stannite CdCu$_{2}$SiTe$_{4}$, B atom occupying a Cu lattice site, 1 in 8 | OFR2 (remark: doubtful: it includes the strain energy of another functional's geometry) | substitution energy E_sub: 3.57 eV
YNb2Pd9 [I4/mmm], Co incorporated on the Pd sublattice (Co_Pd) (site 1 of 4), 1-in-18 replacement | PET-OMat-S (machine-learned potential) | substitution energy E_sub: 1.83 eV
Pd3AuBi6Sb2 [R-3], Hg incorporated on the Au sublattice (Hg_Au), 1-in-4 replacement | MACE-MPA-0 (machine-learned potential) | substitution energy E_sub: 0.75 eV
Pb3O4 [P4_2/mbc], As incorporated on the O sublattice (As_O) (site 2 of 2), 1-in-16 replacement | HSE (remark: doubtful: it includes the strain energy of another functional's geometry) | substitution energy E_sub: 3.96 eV